Calculated properties

formula; space group; system; method; ΔEf [eV atom⁻¹]
Ti4GeBCP; P-6m2; periodic 2/2 multilayer; r²SCAN; -0.89
TaNbAsP; Pm; periodic 2/2 multilayer; GGA-PBEsol; -0.87